## TiSiC<sub>2</sub> (space group P-4m2, #115)
LDA results
harmonic mean of the directional hole effective masses: 1.151 m0

## Ba3ZrSn2O9 (space group P-3m1)
PBE results
remark: doubtful
harmonic mean of the directional hole effective masses: 1.097 m0

## SiO<sub>2</sub> (space group P6<sub>4</sub>22, #181), (0001)-plane biaxial strain: -0.8%
r2SCAN results
remark: doubtful
harmonic mean of the directional hole effective masses: 2.900 m0

## ordered Mg<sub>0.5</sub>Cd<sub>0.5</sub>SnO<sub>3</sub> (space group R3, #146), +5.4% [11-20]/[0001] shear strain
PBE results
remark: doubtful
harmonic mean of the directional hole effective masses: 2.426 m0